{"compound": "orthorhombic BiZnCa2Sb", "space_group": "Cmc21, no. 36", "method": "r2SCAN+rVV10", "average on-site harmonic force constant for calcium [N/m]": 63, "average on-site harmonic force constant for zinc [N/m]": 65, "average on-site harmonic force constant for bismuth [N/m]": 84, "average on-site harmonic force constant for antimony [N/m]": 101}
{"compound": "rhombohedral ordered Rb0.75K0.25TlCl2", "space_group": "R-3m, no. 166", "method": "r2SCAN+rVV10", "average on-site harmonic force constant for rubidium [N/m]": 38, "average on-site harmonic force constant for potassium [N/m]": 29, "average on-site harmonic force constant for thallium [N/m]": 26, "average on-site harmonic force constant for chlorine [N/m]": 29}
{"compound": "orthorhombic ordered Mg0.5Zn0.5Se", "space_group": "Pmn21, no. 31", "method": "r2SCAN+rVV10", "average on-site harmonic force constant for magnesium [N/m]": 104, "average on-site harmonic force constant for zinc [N/m]": 97, "average on-site harmonic force constant for selenium [N/m]": 127}
{"compound": "monoclinic USrBa2O6", "space_group": "P21/c, no. 14", "method": "DFT (r2SCAN)", "average on-site harmonic force constant for barium [N/m]": 91, "average on-site harmonic force constant for strontium [N/m]": 137, "average on-site harmonic force constant for uranium [N/m]": 652, "average on-site harmonic force constant for oxygen [N/m]": 130}
{"compound": "tetragonal InPd2Th2", "space_group": "P4/mbm, no. 127", "method": "DFT (r2SCAN)", "average on-site harmonic force constant for thorium [N/m]": 102, "average on-site harmonic force constant for palladium [N/m]": 68, "average on-site harmonic force constant for indium [N/m]": 63}
{"compound": "orthorhombic CrMg2N3", "space_group": "Cmc21, no. 36", "method": "DFT (r2SCAN)", "average on-site harmonic force constant for magnesium [N/m]": 155, "average on-site harmonic force constant for chromium [N/m]": 541, "average on-site harmonic force constant for nitrogen [N/m]": 259}
{"compound": "trigonal RhLaTeO6", "space_group": "P-31c, no. 163", "method": "DFT (r2SCAN)", "average on-site harmonic force constant for lanthanum [N/m]": 147, "average on-site harmonic force constant for rhodium [N/m]": 538, "average on-site harmonic force constant for tellurium [N/m]": 676, "average on-site harmonic force constant for oxygen [N/m]": 220}
{"compound": "monoclinic GaSO4F", "space_group": "C2/c, no. 15", "method": "DFT (r2SCAN)", "average on-site harmonic force constant for gallium [N/m]": 303, "average on-site harmonic force constant for sulfur [N/m]": 1271, "average on-site harmonic force constant for oxygen [N/m]": 396, "average on-site harmonic force constant for fluorine [N/m]": 148}